First-principles data

Formula, Case, Theory, Remark, Result
the reaction HfI3* → HfI2* + I* on Si-terminated HfSi(210) (axes b < c < a), -, harmonic transition-state theory on optB88-vdW//rev-vdW-DF2, the same calculation in rev-vdW-DF2 missed its lab check on barriers, "log10 of the forward rate constant in s⁻¹ (200 °C) 7.1; log10 of the forward rate constant in s⁻¹ (300 °C) 8.0; log10 of the forward rate constant in s⁻¹ (400 °C) 8.6; log10 of the backward rate constant in s⁻¹ (300 °C, per site at unit coverages) 12.5"
reaction cyclo[CCCH2CCCHCHCH]* → CH2CCCHCHCHCC* on Al/Ir-terminated IrAl(110), -, r2SCAN+rVV10//rev-vdW-DF2, not checked against measurements, reaction energy (each species adsorbed separately) 0.03 eV
amorphous In-Ga-Zn oxide (In:Ga:Zn = 5:1:6), "In atom (bonded to 6 O; 3.61 Å from the defect) at an O vacancy (charge +2; the missing O was bonded to 4 In; nearest metals In at 1.8 Å, In at 2.2 Å, In at 2.2 Å, In at 2.8 Å and In at 3.6 Å)", LAK on r2SCAN geometries, "such values missed their lab check, which had only other elements; a learned potential made the glass; includes a lasting rearrangement of the glass", quadrupole coupling C_Q of ¹¹⁵In 250 MHz
ZrCl4 adsorbed on bare GaAs(110), "coverage 0.74 per nm², intact", rev-vdW-DF2//r2SCAN+rVV10, the same calculation in r2SCAN+rVV10 missed its lab check, adsorption energy (negative if bound) -0.94 eV